Simulation summary

Calculations on the 237Np nuclear gamma resonance (NGR) spectrum of NpNCl in No. 166 with r2SCAN+rVV10 yield an isomer shift against NpAl2 (Np) of -8 mm/s.